Simulation summary

MACE-MPA-0 (machine-learned potential) run on rhombohedral InBP2 (R3m) finished: cell volume per atom = 18.3 Å³/atom
PET-OMat-S (machine-learned potential) run on PdIr (R-3m) finished: cell volume per atom = 14.8 Å³/atom
LDA run on tetragonal Mn6IrNiN2 (P4/mmm), under 10 GPa finished: cell volume per atom = 9.5 Å³/atom
MACE-MPA-0 (machine-learned potential) run on CeRhZn2In3 (P-4m2) finished: cell volume per atom = 22.3 Å³/atom